First-principles data

With r²SCAN, we obtain for In14SnSb (space group Amm2) a Sn-site V_zz of -11.5 ×10²¹ V/m², a Sn quadrupolar asymmetry parameter η_Q of 0.67, a Sb-site V_zz of -7.26 ×10²¹ V/m², a Sb quadrupolar asymmetry parameter η_Q of 0.68, a magnitude of C_Q(Sb) of 95.4 MHz and a highest NQR transition frequency for Sb of 26.6 MHz.

With r²SCAN, we obtain for Zn2CoHf (space group Pmmn) a Hf-site V_zz of -16.9 ×10²¹ V/m², a Hf quadrupolar asymmetry parameter η_Q of 1, a magnitude of C_Q(Hf) of 1378 MHz, a highest NQR transition frequency for Hf of 264 MHz, a Co-site V_zz of -2.77 ×10²¹ V/m² and a Co quadrupolar asymmetry parameter η_Q of 0.16.

With r2SCAN+U, we obtain for AlMnF5 (space group Cmcm) a Mn-site V_zz of -5.85 ×10²¹ V/m², a Mn quadrupolar asymmetry parameter η_Q of 0.97, a magnitude of C_Q(Mn) of 46.7 MHz, a highest NQR transition frequency for Mn of 12.4 MHz, an Al-site V_zz of 0.97 ×10²¹ V/m² and an Al quadrupolar asymmetry parameter η_Q of 0.06.

Calculations on Nb2MnRu3 (space group P63/mmc) with r²SCAN yield a Nb-site V_zz of -0.96 ×10²¹ V/m², a Nb quadrupolar asymmetry parameter η_Q of 0.09, a magnitude of C_Q(Nb) of 7.45 MHz, a highest NQR transition frequency for Nb of 1.24 MHz, a Mn-site V_zz of -3.19 ×10²¹ V/m² and a Mn quadrupolar asymmetry parameter η_Q of 0.05.

Calculations on C18H9BBrF2N3 (space group P-1) with r2SCAN+rVV10 yield a B-site V_zz of -0.35 ×10²¹ V/m², a B quadrupolar asymmetry parameter η_Q of 0.30, a magnitude of C_Q(B) of 0.341 MHz, a highest NQR transition frequency for B of 0.173 MHz, a Br-site V_zz of 73.6 ×10²¹ V/m² and a Br quadrupolar asymmetry parameter η_Q of 0.08.

Calculations on GdLaO3 (space group Pnma) with r²SCAN yield a La-site V_zz of -17.3 ×10²¹ V/m², a La quadrupolar asymmetry parameter η_Q of 0.61, a magnitude of C_Q(La) of 86.0 MHz, a highest NQR transition frequency for La of 17.7 MHz, a Gd-site V_zz of 9.09 ×10²¹ V/m² and a Gd quadrupolar asymmetry parameter η_Q of 0.63.

Calculations on SnNb2Ti (space group P4/mmm) with r²SCAN yield a Ti-site V_zz of -6.36 ×10²¹ V/m², a Ti quadrupolar asymmetry parameter η_Q of 0.00, a magnitude of C_Q(Ti) of 38.0 MHz, a highest NQR transition frequency for Ti of 8.13 MHz, a Nb-site V_zz of -5.17 ×10²¹ V/m² and a Nb quadrupolar asymmetry parameter η_Q of 0.89.

With r²SCAN, we obtain for In3Co2Sc3 (space group P-62m) a Sc-site V_zz of 3.21 ×10²¹ V/m², a Sc quadrupolar asymmetry parameter η_Q of 0.22, a magnitude of C_Q(Sc) of 17.1 MHz, a highest NQR transition frequency for Sc of 3.64 MHz, a Co-site V_zz of -3.81 ×10²¹ V/m² and a Co quadrupolar asymmetry parameter η_Q of 0.44.

Calculations on CuAgLa2O2Se2 (space group P-4m2) with r²SCAN yield a Cu-site V_zz of -0.43 ×10²¹ V/m², a Cu quadrupolar asymmetry parameter η_Q of 0.00, a magnitude of C_Q(Cu) of 2.31 MHz, a highest NQR transition frequency for Cu of 1.16 MHz, a Se-site V_zz of 5.04 ×10²¹ V/m² and a Se quadrupolar asymmetry parameter η_Q of 0.31.

With r²SCAN, we obtain for Ti4CON2 (space group P2/m) a C-site V_zz of -0.22 ×10²¹ V/m², a C quadrupolar asymmetry parameter η_Q of 0.51, an O-site V_zz of -0.35 ×10²¹ V/m², an O quadrupolar asymmetry parameter η_Q of 0.56, a magnitude of C_Q(O) of 0.219 MHz and a highest NQR transition frequency for O of 0.062 MHz.

Calculations on Ti5Si2C3 MAX phase with r²SCAN yield a Si-site V_zz of -8.46 ×10²¹ V/m² and a Si quadrupolar asymmetry parameter η_Q of 0.00.

With r²SCAN, we obtain for Li5SbO4 (space group P21/m) a Sb-site V_zz of -35.4 ×10²¹ V/m², a Sb quadrupolar asymmetry parameter η_Q of 0.21, a magnitude of C_Q(Sb) of 465 MHz and a highest NQR transition frequency for Sb of 138 MHz.

With r2SCAN+rVV10, we obtain for C8H10Br3NO8Pb (space group P-1) a N-site V_zz of -8.70 ×10²¹ V/m², a N quadrupolar asymmetry parameter η_Q of 0.30, a magnitude of C_Q(N) of 4.30 MHz, a highest NQR transition frequency for N of 3.54 MHz, a Pb-site V_zz of -22.2 ×10²¹ V/m² and a Pb quadrupolar asymmetry parameter η_Q of 0.33.

With r²SCAN, we obtain for NiYSb (space group P63mc) a Sb-site V_zz of 8.30 ×10²¹ V/m², a Sb quadrupolar asymmetry parameter η_Q of 0.00, a magnitude of C_Q(Sb) of 109 MHz and a highest NQR transition frequency for Sb of 32.7 MHz.

With r²SCAN, we obtain for BiAg2YSe4 (space group P2/m) an Y-site V_zz of 1.21 ×10²¹ V/m², an Y quadrupolar asymmetry parameter η_Q of 0.81, a Bi-site V_zz of 2.85 ×10²¹ V/m², a Bi quadrupolar asymmetry parameter η_Q of 0.79, a magnitude of C_Q(Bi) of 29.1 MHz and a highest NQR transition frequency for Bi of 4.59 MHz.

With r²SCAN, we obtain for Au6CuCr (space group P4/mmm) a Cu-site V_zz of 0.18 ×10²¹ V/m², a Cu quadrupolar asymmetry parameter η_Q of 0.00, a magnitude of C_Q(Cu) of 0.944 MHz and a highest NQR transition frequency for Cu of 0.472 MHz.

With r2SCAN+rVV10, we obtain for Bi4Ag3La3 (space group I-43d) a Bi-site V_zz of -37.0 ×10²¹ V/m², a Bi quadrupolar asymmetry parameter η_Q of 0.00, a magnitude of C_Q(Bi) of 377 MHz and a highest NQR transition frequency for Bi of 62.9 MHz.

Calculations on InMn3C (space group Pm-3m) with r²SCAN yield a Mn-site V_zz of -10.5 ×10²¹ V/m², a Mn quadrupolar asymmetry parameter η_Q of 0.00, a magnitude of C_Q(Mn) of 84.1 MHz, a highest NQR transition frequency for Mn of 25.2 MHz, an In-site V_zz of 2.38 ×10²¹ V/m² and an In quadrupolar asymmetry parameter η_Q of 0.00.

Calculations on chalcopyrite ZnGeAs2 (space group I-42d) with r²SCAN yield a Zn-site V_zz of 0.64 ×10²¹ V/m², a Zn quadrupolar asymmetry parameter η_Q of 0.00, a magnitude of C_Q(Zn) of 1.87 MHz, a highest NQR transition frequency for Zn of 0.562 MHz, a Ge-site V_zz of 0.19 ×10²¹ V/m² and a Ge quadrupolar asymmetry parameter η_Q of 0.00.

With r2SCAN+rVV10, we obtain for AuLaSrTe2Se (space group Cmcm) a Sr-site V_zz of -2.18 ×10²¹ V/m², a Sr quadrupolar asymmetry parameter η_Q of 0.18, a magnitude of C_Q(Sr) of 16.1 MHz, a highest NQR transition frequency for Sr of 2.67 MHz, a La-site V_zz of -3.54 ×10²¹ V/m² and a La quadrupolar asymmetry parameter η_Q of 0.21.

Calculations on RuNbTe (space group R-3m) with r2SCAN+rVV10 yield a Ru-site V_zz of 13.8 ×10²¹ V/m², a Ru quadrupolar asymmetry parameter η_Q of 0.00, a magnitude of C_Q(Ru) of 154 MHz, a highest NQR transition frequency for Ru of 46.1 MHz, a Nb-site V_zz of 9.02 ×10²¹ V/m² and a Nb quadrupolar asymmetry parameter η_Q of 0.00.

With r²SCAN, we obtain for Y3BO6 (space group Cmc21) a B-site V_zz of -0.149 ×10²¹ V/m², a B quadrupolar asymmetry parameter η_Q of 0.64, a magnitude of C_Q(B) of 0.146 MHz and a highest NQR transition frequency for B of 0.078 MHz.

With r2SCAN+rVV10, we obtain for Ca3IBr5 (space group Cmmm) an I-site V_zz of -16.0 ×10²¹ V/m², an I quadrupolar asymmetry parameter η_Q of 0.86, a magnitude of C_Q(I) of 266 MHz and a highest NQR transition frequency for I of 71.9 MHz.

With r²SCAN, we obtain for HfCuSr2S5 (space group Cmc21) a Cu-site V_zz of -3.91 ×10²¹ V/m², a Cu quadrupolar asymmetry parameter η_Q of 0.73, a magnitude of C_Q(Cu) of 20.8 MHz, a highest NQR transition frequency for Cu of 11.3 MHz, a Hf-site V_zz of -12.2 ×10²¹ V/m² and a Hf quadrupolar asymmetry parameter η_Q of 0.48.

Calculations on C17H10ClF4N3 (space group P-1) with r2SCAN+rVV10 yield a Cl-site V_zz of 34.7 ×10²¹ V/m², a Cl quadrupolar asymmetry parameter η_Q of 0.22, a magnitude of C_Q(Cl) of 68.6 MHz and a highest NQR transition frequency for Cl of 34.6 MHz.

With r²SCAN, we obtain for AlPdNiLa (space group R3m) a La-site V_zz of -12.0 ×10²¹ V/m², a La quadrupolar asymmetry parameter η_Q of 0.00, a magnitude of C_Q(La) of 59.7 MHz, a highest NQR transition frequency for La of 12.8 MHz, a Ni-site V_zz of 3.86 ×10²¹ V/m² and a Ni quadrupolar asymmetry parameter η_Q of 0.00.

With r2SCAN+rVV10, we obtain for C10H16CdN6NiO2 (space group C2/c) a Cd-site V_zz of -4.48 ×10²¹ V/m², a Cd quadrupolar asymmetry parameter η_Q of 0.24, a Ni-site V_zz of -3.98 ×10²¹ V/m², a Ni quadrupolar asymmetry parameter η_Q of 0.02, a magnitude of C_Q(Ni) of 15.6 MHz and a highest NQR transition frequency for Ni of 7.79 MHz.

Calculations on MgCuAg2Ba2F14 (space group P-1) with r2SCAN+U yield a Mg-site V_zz of 1.00 ×10²¹ V/m², a Mg quadrupolar asymmetry parameter η_Q of 0.40, a magnitude of C_Q(Mg) of 4.80 MHz and a highest NQR transition frequency for Mg of 1.40 MHz.

With r2SCAN+rVV10, we obtain for VSrTlS4 (space group P21/m) a Tl-site V_zz of 2.69 ×10²¹ V/m², a Tl quadrupolar asymmetry parameter η_Q of 0.23, a Sr-site V_zz of 3.61 ×10²¹ V/m², a Sr quadrupolar asymmetry parameter η_Q of 0.78, a magnitude of C_Q(Sr) of 26.6 MHz and a highest NQR transition frequency for Sr of 4.20 MHz.

With r²SCAN, we obtain for PdMnYSi2 (space group I-4m2) an Y-site V_zz of 0.52 ×10²¹ V/m², an Y quadrupolar asymmetry parameter η_Q of 0.54, a Mn-site V_zz of -0.79 ×10²¹ V/m², a Mn quadrupolar asymmetry parameter η_Q of 0.06, a magnitude of C_Q(Mn) of 6.29 MHz and a highest NQR transition frequency for Mn of 1.89 MHz.

With r²SCAN, we obtain for Sr3Ni4Sn4 (space group I-43m) a Sr-site V_zz of -10.5 ×10²¹ V/m², a Sr quadrupolar asymmetry parameter η_Q of 0.00, a magnitude of C_Q(Sr) of 77.5 MHz, a highest NQR transition frequency for Sr of 12.9 MHz, a Ni-site V_zz of -0.11 ×10²¹ V/m² and a Ni quadrupolar asymmetry parameter η_Q of 0.00.

Calculations on Cu3Ge (space group I4/mmm) with r²SCAN yield a Ge-site V_zz of 1.53 ×10²¹ V/m², a Ge quadrupolar asymmetry parameter η_Q of 0.00, a magnitude of C_Q(Ge) of 7.23 MHz and a highest NQR transition frequency for Ge of 1.20 MHz.